Simulation summary

| formula | symmetry | case | theory | remark | result | lab value |
|---|---|---|---|---|---|---|
| tantalum tungsten molybdenum nitride TaWMoN3 | R3, rhombohedral | neutral Ta-on-Mo antisite defect, 24-atom cell | DFT (LDA) | - | DOS near EF (about ±0.4 eV) 0.432 states/eV per atom | - |
| cobalt oxide Co2O3 | R-3c, rhombohedral | - | DFT-PBE | - | atomic volume 8.7 Å³ per atom | - |
| Y4AsO4Cl | P2/m, monoclinic | neutral Y-site vacancy (site 2 of 2), 30-atom cell, from the pure elements | DFT-r2SCAN | doubtful: it includes the strain energy of another functional's geometry | formation energy 6.78 eV | - |
| cubic perovskite MoBaO3 | - | - | DFT-r2SCAN | - | DOS near EF (about ±0.4 eV) 0.410 states/eV per atom | - |
| beta-H2CdO2 | - | Al atom occupying a Cd lattice site, under +1% of biaxial strain in the (0001) plane (on the ordered crystal's own axes), 1 in 6 | DFT-PBE | doubtful: it includes the strain energy of another functional's geometry | ΔE_sub -2.79 eV | - |
| iridium platinum germanide IrPtGe2 | Pmn2_1, orthorhombic | (100) face, 7.3 Å film | DFT-PBE | doubtful: it includes the strain energy of another functional's geometry | surface energy γ 1.51 J/m^2 | - |
| Hf2ZrTiO8 | Pm | neutral Hf vacancy (site 1 of 2), 24-atom cell | DFT-HSE06 | - | calculated largest Eg near the Fermi energy 2.154 eV; calculated E_gap (HOMO-LUMO) 0.390 eV; total magnetization of the cell 4 μB; highest spin moment of any atom 0.825 μB | - |
| Cu3Au-type Cu3Pt (111) surface | - | 6.5 Å film | DFT-PBE | - | surface energy γ 1.41 J/m^2 | - |
| ZnHgSSe | R3m, rhombohedral | - | DFT-PBE | - | lattice parameter a 4.143 Å; c lattice constant 20.30 Å | - |
| NiZn intermetallic | - | (110)-cut slab, about 8 Å thick, with Pt for the outermost Zn | DFT-PBEsol | - | highest spin moment of any atom 0.169 μB | - |
| Al4P3Sb | Amm2 | neutral Sb-on-Al antisite (next to 2 P and 2 Sb), 32-atom cell | DFT-PBE | doubtful | total magnetization of the cell 0.365 μB; highest spin moment of any atom 0.037 μB | - |
| Ge2Hf3SiN8 | Pm | - | PET-MAD-S 1.6+D3(BJ) (machine-learned potential) | doubtful: the cell and its end members may not have kept one structure | energy of mixing ΔE_mix (reference states: GeSi2N4 and GeHf2N4, both in space group P21/m) 83.22 meV atom⁻¹ | - |
| In3As2Sb | I-4m2, tetragonal | Se atom occupying a Sb lattice site, 1 in 5 | r²SCAN+D3(BJ) | doubtful: it includes the strain energy of another functional's geometry | ΔE_sub -0.68 eV | - |
| 2H beta-GaSe | - | - | DFT-HSE06 | - | calculated bandgap 1.72 eV | band gap 2.04 eV (hexagonal) |
| gallium aluminum indium nitride Ga3AlIn2N6 | P31m, trigonal | (10-10) face, 9.9 Å film | HSE06@PBE | - | calculated bandgap 2.37 eV | - |
| Sb4AsTe4Br | - | neutral Te-site vacancy (site 1 of 4) in a sheet, 20-atom cell, from the pure elements | PET-OMat-S+D3(BJ) (machine-learned potential) | - | formation energy 1.16 eV | - |
| In2GaAlAs4 | Cm | - | DFT-PBE | - | minimum distance between any two atoms 2.475 Å | - |
| Ta2NbC3 | C2/m | - | DFT-PBE | - | DOS near EF (about ±0.4 eV) 0.314 states/eV per atom | - |
| 3R-MoSe2 | - | freestanding sheet, 1 layer | optB88-vdW | - | CBM effective mass 0.54 m_0 | - |
| potassium lanthanum hafnium oxide KLaHf2O6 | I-42m, tetragonal | - | SevenNet-l3i5 (machine-learned potential) | - | wavenumber of the lowest-lying optical phonon at the Brillouin zone centre (negative if imaginary) -90.09 cm^-1 | - |
| AlIn2GaN4 | Cm | - | GFN1-xTB (tight binding) | - | atomic volume 14.8 Å³ per atom | - |
| GaAl3N4 | P-43m | neutral N vacancy, 32-atom cell | DFT-PBEsol | - | mean radial displacement of the defect's first coordination shell (positive outward) -0.027 Å; displacement d_max of the most displaced host atom 0.060 Å | - |
| open-framework Si (Si24) | Cmcm | (001) surface, 12.7 Å film, hydrogen-capped | DFT-r2SCAN | - | E_surf with the bulk solid and H2 molecules as reference states 0.086 J/m^2 | - |
| cesium potassium sulfide CsKS3 | Cmc2_1, orthorhombic | - | DFT-PBEsol | - | average high-frequency dielectric constant 4.183; static refractive index n(0) averaged over directions 2.045 | - |